Crystal	Space group	System	Functional	Remark	Result
a-In–Ga–Zn–O with cation ratio In:Ga:Zn = 3:2:1	-	H atom (of a hydroxyl; nearest O at 0.984 and 1.76 Å; its O has In at 2.04 Å (which has 5 O), In at 2.16 Å (6 O)) at interstitial H (charge -1; as a hydroxyl; nearest metals In at 2.6 Å, In at 2.7 Å, In at 2.9 Å, In at 2.9 Å and Ga at 3.2 Å)	HSE06 on r2SCAN geometries	such values missed their lab check, which had only other elements; a learned potential made the glass; it may ionize in a larger cell; metals trap two of the electrons, and in HSE06 such forms are almost never as stable as charge +1	C_Q(²H) 0.232 MHz; η (EFG) 0.09
HfO₂	Pca2₁	silicon-for-oxygen substitution (Si_O), 4a site, nearest neighbours 3 Hf + 1 O, d_avg = 2.21 Å	G0W0 from r2SCAN + r2SCAN relaxation energies	an unsure finite-size correction; the host's gap may be too narrow; not converged with the cell's size; not checked against measurements	trap level Et − Ev (+6/+2) 3.54 eV
ZrPd2	I4/mmm	r2SCAN structure	r2SCAN	the lattice has imaginary phonons at 295 K in one or more functionals	average Fermi velocity 5.23 ×10⁵ m/s
(110) surface of molybdenum with a 2×1 superstructure of oxygen in threefold hollows at half-monolayer coverage	-	surface Mo atom (bonded to O, H and 10 Mo, and to F of the adsorbate; 1.2 Å below the adsorbate-free surface's top heavy atom) beside reacted HF (split into F (on Mo) and H (on Mo)), areal coverage of 0.89 per square nanometer	r2SCAN on r2SCAN+rVV10 geometries	other products may be lower	ground-state partial charge on Mo from Bader analysis 0.65 e; final-state partial charge on Mo from Bader analysis, including the charge of the core hole 0.21 e
free-standing β-Ga₂O₃ (010) slab (C2/m phase) with 10 cation layers	-	indexed with a = 12.2 Å, b = 3.0 Å, c = 5.8 Å, coverage of 3 HCl per 69 Å² on each surface	r2SCAN+rVV10	not checked against measurements; sensitive to the arrangement of H	expansion (+) or contraction (−) of the 7–8 cation layer spacing relative to bulk (numbering starts at the face with the higher vacuum level) 0.1 %; expansion (+) or contraction (−) of the 8–9 cation layer spacing relative to bulk (numbering starts at the face with the higher vacuum level) 1.0 %; expansion (+) or contraction (−) of the 9–10 cation layer spacing relative to bulk (numbering starts at the face with the higher vacuum level) -2.4 %
AlEt3 adsorbed on bare α-quartz SiO2(0001), closed by siloxane bridges	-	molecular adsorption, coverage 0.70 nm⁻²	r2SCAN+rVV10	-	shortest nonbonded Al···O distance between adsorbate Al and surface O 2.62 Å; largest change in aluminum-carbon bond length on adsorption 0.010 Å
bond scission of adsorbed CH₃CH₂I that gives C₂H₅* and I* on nickel (111)	-	-	r2SCAN+rVV10//rev-vdW-DF2	not checked against measurements	ΔEr (each adsorbed species calculated separately) -1.47 eV
bare non-crystalline InGaZnO₄	-	surface Ga atom (bonded to 3 O, and to Cl of the adsorbate; 1.2 Å below the adsorbate-free surface's top heavy atom) beside intact adsorbed TaCl5, areal coverage of 0.86 per square nanometer	r2SCAN+rVV10	one small patch, and a learned potential made the glass; partly dissociated, with a bond stretched by over 18%; a bond of the surface opens	minimum Ga–O bond length 1.79 Å; maximum bond distance r_max(Ga–O) 1.87 Å; r(Ga_surf–Cl_ads) 2.21 Å
Zr on W's site beside O on Se's site in free-standing monolayer 2H-WSe2	-	-	r2SCAN+rVV10	depends on the cell's size; such values missed their lab check	trap level Et − Ev (+1/0) -0.22 eV; trap depth Ec − Et (+1/0) 1.92 eV; position of the +1/0 defect transition level relative to E_vac -5.56 eV
N on O's site in amorphous In-Ga oxide (In:Ga = 1:1)	-	at an O site originally bonded to Ga at 1.88 Å, Ga at 1.90 Å, In at 2.18 Å, Fermi level at the conduction band minimum, against ½N2 and ½O2	r2SCAN	a learned potential made the glass; not checked against measurements, and a related check on crystals missed; one site in one model; may include the glass's own relaxation	energy required to form the defect in charge state +1 4.89 eV; energy required to form the defect in charge state -1 3.63 eV
isolated neutral Na–Pb diatomic system	-	lowest electronic state located, positive if the negative end points away from Pb	scalar-relativistic r2SCAN	-	dipole moment with the atoms 0.6 Å apart 2.12 D; dipole moment with the atoms 0.7 Å apart 2.27 D; dipole moment with the atoms 0.8 Å apart -0.48 D; dipole moment with the atoms 0.9 Å apart -2.79 D; dipole moment with the atoms 1 Å apart -4.05 D; dipole moment with the atoms 1.1 Å apart -0.62 D
N₂O* → N₂* + O* on Ru(0001) already carrying 7.9 × 10¹⁴ CO/cm²	-	surface cell area 1.02 nm²	rev-vdW-DF2	not checked against measurements	ΔEr (each adsorbed species calculated separately) -2.83 eV
Al diffusion along the Σ17 (410)[001] symmetric tilt grain boundary in fcc Cu	-	-	PBEsol	the same calculation in r2SCAN missed its lab check	Q along [001] (formation + migration) 0.77 eV
transformation of SiF₃(OB(OH)₂) into B(OH)₃ and SiF₃(OH) by reaction with H₂O under aqueous conditions	-	pure water as a continuum only, non-dissociated solutes at 1 mol/L	ωB97M-V/C-PCM//B3LYP-D4	checked against only a few measurements	ΔG at 25 °C -14.0 kJ/mol
asymmetric 44.4° grain boundary (1 -11 5)/(-1 -1 1) (Σ21) in CsCl-type NiAl	-	-	r2SCAN	-	excess volume divided by interface area, δV 0.32 Å; min. Al-Al interatomic distance, d_min 2.59 Å; smallest distance between an aluminum atom and any nickel atom 2.27 Å; min. Ni-Ni interatomic distance, d_min 2.37 Å
bare Rh(111)	-	N atom (in C6H18N3Si; bonded to 2 C and Si, and to Rh of the surface; one of 2 alike) of reacted SiH(NMe2)3 (split into C6H18N3Si (on Rh) and H (on Rh)), coverage 1.01 per nm²	PBEsol ΔSCF on r2SCAN+rVV10 geometries	its lab check passed, but had no case like this; other products may be lower	Fermi-referenced N 1s XPS binding energy calibrated to a single measured peak 399.09 eV